Calculated properties

La2SiN3 (C2/m) by r²SCAN → electronic part of the relative permittivity at the r²SCAN level 7.94
BiSbSeBr (R$\bar{3}$m) by Boltzmann equation in the hybrid HSE06+D3 (remark: k-mesh untested) → highest-to-lowest directional ratio of lattice thermal conductivity κ$_{l}$ at 300 K obtained by solving the BTE with HSE06 5.87, LTC in the most thermally resistive direction at 300 K from the phonon Boltzmann equation at the HSE06 level 0.56 W/m-K, κ$_{l}$,avg (HSE06, T = 300 K) 2.39 W/m-K